[r2SCAN, harmonic] GaTi3C4 (No. 221): r2SCAN wavenumber of the lowest Γ-point optical phonon (negative when imaginary) = 162 1/cm, max. phonon frequency at q = 0 (r2SCAN, without NAC) = 600 1/cm, lowest wavenumber of the cell-doubling phonons calculated with r2SCAN (negative if imaginary) = 137 1/cm, largest imaginary phonon frequency (r2SCAN, given as negative, 0 if none) = 0 1/cm, upper limit of the r2SCAN phonon spectrum = 711 1/cm, average phonon frequency ⟨ω⟩ calculated with r2SCAN = 391 1/cm
[r2SCAN+rVV10, harmonic] Sc4AsTe3 (No. 194): r2SCAN wavenumber of the lowest Γ-point optical phonon (negative when imaginary) = 41 1/cm, max. phonon frequency at q = 0 (r2SCAN, without NAC) = 251 1/cm, lowest wavenumber of the cell-doubling phonons calculated with r2SCAN (negative if imaginary) = 22 1/cm, largest imaginary phonon frequency (r2SCAN, given as negative, 0 if none) = 0 1/cm, upper limit of the r2SCAN phonon spectrum = 251 1/cm, average phonon frequency ⟨ω⟩ calculated with r2SCAN = 159 1/cm
[r2SCAN, harmonic] Pt2Ni3Fe3 (No. 47): r2SCAN wavenumber of the lowest Γ-point optical phonon (negative when imaginary) = 94 1/cm, max. phonon frequency at q = 0 (r2SCAN, without NAC) = 253 1/cm, lowest wavenumber of the cell-doubling phonons calculated with r2SCAN (negative if imaginary) = 57 1/cm, largest imaginary phonon frequency (r2SCAN, given as negative, 0 if none) = 0 1/cm, upper limit of the r2SCAN phonon spectrum = 273 1/cm, average phonon frequency ⟨ω⟩ calculated with r2SCAN = 179 1/cm
[r2SCAN, harmonic] Au3Pd12Sb (No. 229): r2SCAN wavenumber of the lowest Γ-point optical phonon (negative when imaginary) = 71 1/cm, max. phonon frequency at q = 0 (r2SCAN, without NAC) = 201 1/cm, lowest wavenumber of the cell-doubling phonons calculated with r2SCAN (negative if imaginary) = 31 1/cm, largest imaginary phonon frequency (r2SCAN, given as negative, 0 if none) = 0 1/cm, upper limit of the r2SCAN phonon spectrum = 211 1/cm, average phonon frequency ⟨ω⟩ calculated with r2SCAN = 129 1/cm
[r2SCAN, harmonic] SrTeO4 (Pbcn): r2SCAN wavenumber of the lowest Γ-point optical phonon (negative when imaginary) = 45 1/cm, max. phonon frequency at q = 0 (r2SCAN, without NAC) = 789 1/cm, lowest wavenumber of the cell-doubling phonons calculated with r2SCAN (negative if imaginary) = 23 1/cm, largest imaginary phonon frequency (r2SCAN, given as negative, 0 if none) = 0 1/cm, upper limit of the r2SCAN phonon spectrum = 792 1/cm, average phonon frequency ⟨ω⟩ calculated with r2SCAN = 362 1/cm
[r2SCAN+rVV10, harmonic] WScN2 (No. 2): r2SCAN wavenumber of the lowest Γ-point optical phonon (negative when imaginary) = 149 1/cm, max. phonon frequency at q = 0 (r2SCAN, without NAC) = 730 1/cm, lowest wavenumber of the cell-doubling phonons calculated with r2SCAN (negative if imaginary) = 99 1/cm, largest imaginary phonon frequency (r2SCAN, given as negative, 0 if none) = 0 1/cm, upper limit of the r2SCAN phonon spectrum = 745 1/cm, average phonon frequency ⟨ω⟩ calculated with r2SCAN = 394 1/cm